r2SCAN meta-GGA run on Ca2Pd4Ge3Si [C222], Hf substituting for Ca, 1 in 6 finished: average DOS within approximately ±0.4 eV of the Fermi level = 0.434 states/eV per atom
DFT (PBEsol) run on MgTi2Mo [P4/mmm], (110) surface, 4.5 Å film finished: surface formation energy = 1.82 J/m2
r2SCAN meta-GGA run on TiTaIr2 [P4/mmm], Mo substituting for Ta, 1 in 8 finished: substitution energy = 0.82 eV
HSE06 hybrid DFT run on Ta2MnFe [P4/mmm, No. 123], (110) surface, film 8.6 angstroms in thickness (remark: doubtful: it includes the strain energy of another functional's geometry) finished: surface formation energy = 2.39 J/m2
r2SCAN meta-GGA run on Zr6NO [P-31c, No. 163], neutral zirconium vacancy (V(Zr)), 32-site supercell finished: average DOS within approximately ±0.4 eV of the Fermi level = 0.709 states/eV per atom
GAM run on BaCoSi [P4/nmm] (remark: doubtful: it includes the strain energy of another functional's geometry) finished: formation energy from the elements = -0.14 eV/atom
optB88-vdW run on ilmenite-type ZnSiO3 [R-3] finished: calculated smallest valence-to-conduction band gap at the same k-point = 4.359 eV
r2SCAN meta-GGA run on Y4Ir7Ge6 [Im-3m, No. 229], neutral iridium vacancy (V(Ir)) (4-fold site), 34-site supercell finished: average outward relaxation of the first-neighbor shell around the defect = 0.001 Å, largest host-atom relaxation distance = 0.047 Å
HSE06 hybrid DFT run on In2AlN2P [Imm2, No. 44], (010) surface, film 10.0 angstroms in thickness finished: average DOS within approximately ±0.2 eV of the Fermi level = 0.069 states/eV per atom
r2SCAN meta-GGA run on Ba2AuCu [Amm2, No. 38], (010) surface, film 11.3 angstroms in thickness finished: surface formation energy = 0.59 J/m2
HSE12s run on SrInAlGe2 [P3m1, No. 156], (11-20) surface, film 6.5 angstroms in thickness (remark: doubtful: it includes the strain energy of another functional's geometry) finished: surface formation energy = 0.73 J/m2
DFT-LDA run on Rb2Ag2ZrSe2Te2 [C2, No. 5], neutral antisite selenium on the silver sublattice (Se(Ag)) (site 2 of 2), relative to the pure elements, supercell of 36 atoms (remark: doubtful: it includes the strain energy of another functional's geometry) finished: energy of formation = 1.21 eV
HSE06 hybrid DFT run on Sn8TeS7 [Cm, No. 8] (remark: doubtful: it includes the strain energy of another functional's geometry) finished: ΔH_mix relative to SnS (Pnma) and SnTe (Pnma) = 16.38 meV/atom
TM run on AgZn2MnS4 [I-42m], Sb substituting for S, 1 in 16 finished: average DOS within approximately ±0.4 eV of the Fermi level = 0.283 states/eV per atom, near-EF spin polarization = 78.04 %, total magnetic moment per cell = 15 Bohr magnetons, largest local magnetic moment (spin contribution) = 3.859 Bohr magnetons
mBJ run on Zn2SSe [Pm], Sb substituting for S (site 1 of 3), 1 in 6 (remark: doubtful) finished: total magnetic moment per cell = 0.333 Bohr magnetons, largest local magnetic moment (spin contribution) = 0.097 Bohr magnetons
DFT (PBEsol) run on Ni3Fe3Cu2 [Cmmm, No. 65] finished: Poisson's ratio (Voigt–Reuss–Hill average) = 0.317, polycrystalline longitudinal sound velocity = 5.884 km s⁻¹, vt (polycrystal) = 3.046 km s⁻¹, ΘD (elastic) = 456.8 K